Calculated properties

Task: estimate the RPBE//r²SCAN+rVV10 result for the removal of one surface atom as SiF2(g) on partially F-substituted Si(110):H (one H per top Si atom, 9.6 H nm⁻² exchanged for F) (1.25 nm² cell) (remark: not checked against measurements; an upper bound).
Answer: removal energy (at the easiest site found, with any ligands taken from the surface) 2.26 eV